{"formula": "amorphous InGaZnO₄ cooled from the melt at 3 K/ps", "case": "O atom (bonded to 2 Ga and 1 Zn; 2.77 Å from the defect) at an O vacancy holding one H (charge +1; as H on metal; the missing O was bonded to 1 In, 1 Ga and 2 Zn; nearest metals Ga at 1.9 Å, Zn at 2.1 Å, Zn at 2.5 Å, In at 2.6 Å and Ga at 3.5 Å)", "xc": "r2SCAN meta-GGA", "remark": "not checked against measurements; a learned potential made the glass; without the cell's charged background, about 0.2 eV higher per unit of positive charge; with the core hole its sign may differ", "initial-state oxygen 1s core-electron binding energy minus its mean value in the film without defects [eV]": -0.20, "initial-state O 1s core-level shift (CLS) from the same atom's binding energy in the pristine structure [eV]": -0.06}